Simulation summary

hexagonal Mo₃InTe₃ (P6₃/m), +0.5% biaxial strain parallel to (112̄0)
functional: DFT-PBEsol
ΔE vs. the undeformed cell: 0.447 meV atom⁻¹
average in-plane stress (tensile positive): 0.653 GPa

cubic LiPbTiH₆ (F4̄3m), +2% biaxial strain parallel to (001)
functional: PET-OMat-S (machine-learned potential)
ΔE vs. the undeformed cell: 2.036 meV atom⁻¹
average in-plane stress (tensile positive): 1.347 GPa

ZrSi2 (Cmcm), -1% biaxial strain in the (001) plane
functional: SevenNet-l3i5 (machine-learned potential)
ΔE vs. the undeformed cell: 2.197 meV atom⁻¹
average in-plane stress (tensile positive): -2.107 GPa

monoclinic PtPdSi₂ (P2₁/m), uniaxial strain ∥ [001]: -1.2%
functional: PET-OMat-S (machine-learned potential)
ΔE vs. the undeformed cell: 1.066 meV atom⁻¹
uniaxial normal stress (compression negative): -1.924 GPa

monoclinic Ge₃SiO₈ (P2), [001]–[010] shear strain: +3%
functional: rigid-ion Morse (force field)
ΔE vs. the undeformed cell: 2.210 meV atom⁻¹
shearing stress (τ): 2.586 GPa

cubic LiHgP (F4̄3m), (111) in-plane biaxial strain of +3%, no out-of-plane cell relaxation
functional: PBE+D3(BJ)
ΔE vs. the undeformed cell: 13.96 meV atom⁻¹
average in-plane stress (tensile positive): 3.708 GPa

monoclinic WMo₃ (C2/m), (010) in-plane biaxial strain of -1.5%, no out-of-plane cell relaxation
functional: EAM (force field)
ΔE vs. the undeformed cell: 15.51 meV atom⁻¹
average in-plane stress (tensile positive): -10.87 GPa

trigonal GaAlAsSb (P3m1), -1.5% biaxial strain parallel to (0001)
functional: DFT-PBE
ΔE vs. the undeformed cell: 4.789 meV atom⁻¹
average in-plane stress (tensile positive): -1.885 GPa

vacancy-ordered double perovskite rubidium hexaiodoplatinate(IV), (001) in-plane biaxial strain of +3%, no out-of-plane cell relaxation
functional: DFT-r2SCAN
ΔE vs. the undeformed cell: 5.112 meV atom⁻¹
average in-plane stress (tensile positive): 0.620 GPa

In2Ga2As3P (P3m1), +3% biaxial strain in the (10-10) plane, other dimensions held
functional: GFN1-xTB (tight binding)
ΔE vs. the undeformed cell: 18.66 meV atom⁻¹
average in-plane stress (tensile positive): 3.774 GPa

In7GaTe4Se4 (Pm), -1% uniaxial strain along [100]
functional: r2SCAN+D3(BJ)
ΔE vs. the undeformed cell: 0.567 meV atom⁻¹
uniaxial normal stress (compression negative): -0.551 GPa

trigonal MnAs₂O₆ (P3̄1m), uniaxial strain ∥ [112̄0]: -0.8%
functional: SevenNet-0 (machine-learned potential)
ΔE vs. the undeformed cell: 0.464 meV atom⁻¹
uniaxial normal stress (compression negative): -1.720 GPa

monoclinic LaAsP₂ (C2/m), +3% biaxial strain parallel to (010)
functional: PET-OMat-S (machine-learned potential)
ΔE vs. the undeformed cell: 12.71 meV atom⁻¹
average in-plane stress (tensile positive): 3.100 GPa

tetragonal perovskite strontium zirconium oxide, uniaxial strain ∥ [001]: +1.6%
functional: rigid-ion Morse (force field)
ΔE vs. the undeformed cell: 3.977 meV atom⁻¹
uniaxial normal stress (compression negative): 5.463 GPa

monoclinic Sn₄SSe₃ (Pm), +2% [001] uniaxial strain, lateral dimensions fixed
functional: rev-vdW-DF2
ΔE vs. the undeformed cell: 1.609 meV atom⁻¹
uniaxial normal stress (compression negative): 0.978 GPa

tetragonal MgZn₅O₆ (P4̄m2), uniaxial strain ∥ [100]: +0.75%
functional: PET-OMAD-S (machine-learned potential)
ΔE vs. the undeformed cell: 0.227 meV atom⁻¹
uniaxial normal stress (compression negative): 0.828 GPa

orthorhombic Ti₂VC₃ (Immm), -0.5% biaxial strain parallel to (100)
functional: PET-OMAD-S (machine-learned potential)
ΔE vs. the undeformed cell: 0.758 meV atom⁻¹
average in-plane stress (tensile positive): -2.511 GPa

SnGeSi2O8 (Immm), +4.5% shear strain between [001] and [100]
functional: rigid-ion Morse (force field)
ΔE vs. the undeformed cell: -5.005 meV atom⁻¹
shearing stress (τ): 0.239 GPa

h-magnesia (P6₃/mmc), uniaxial strain ∥ [0001]: +2.25%
functional: DFT (LDA)
ΔE vs. the undeformed cell: 3.834 meV atom⁻¹
uniaxial normal stress (compression negative): 4.910 GPa

orthorhombic Al₃As₂Sb (Imm2), uniaxial strain ∥ [100]: +2.4%
functional: DFT (LDA)
ΔE vs. the undeformed cell: 4.253 meV atom⁻¹
uniaxial normal stress (compression negative): 2.319 GPa

tetragonal La₃TiAl₂O₉ (P4/mmm), uniaxial strain ∥ [110]: +2%
functional: PET-OMat-S (machine-learned potential)
ΔE vs. the undeformed cell: 3.791 meV atom⁻¹
uniaxial normal stress (compression negative): 5.219 GPa

rhombohedral Li₈SnO₆ (octalithium stannate) (R3̄), (101̄0) in-plane biaxial strain of +2%, no out-of-plane cell relaxation
functional: rigid-ion Morse (force field)
ΔE vs. the undeformed cell: 5.855 meV atom⁻¹
average in-plane stress (tensile positive): 5.008 GPa

monoclinic InGa₂Al₃P₆ (Cm), uniaxial strain ∥ [001]: -1.6%
functional: GFN1-xTB (tight binding)
ΔE vs. the undeformed cell: 1.143 meV atom⁻¹
uniaxial normal stress (compression negative): -1.006 GPa

SnGeBi₄Se₈, 2D slab, both in-plane lattice constants changed by -1.2%
functional: DFT-PBEsol
ΔE vs. the undeformed cell: 2.275 meV atom⁻¹
mean in-plane 2D stress (positive = tensile): -1.320 N/m